DFT results

## LiLaHfTiO6 (F-43m, no. 216), at p = 2.5 GPa
r²SCAN results
remark: doubtful
reciprocal of the direction-averaged inverse hole effective mass: 1.410 mₑ

## ordered Zr0.5Ti0.5O2 (I-4m2, no. 119)
r²SCAN+rVV10 results
reciprocal of the direction-averaged inverse hole effective mass: 2.668 mₑ

## lead tin zirconium oxide (PbSnZr2O6) (P4/mmm, no. 123)
GGA-PBE results
remark: doubtful
reciprocal of the direction-averaged inverse hole effective mass: 0.458 mₑ

## lithium aluminum hafnium oxide (LiAlHf2O6) (Pmm2, no. 25)
GGA-PBE results
remark: doubtful
reciprocal of the direction-averaged inverse hole effective mass: 1.966 mₑ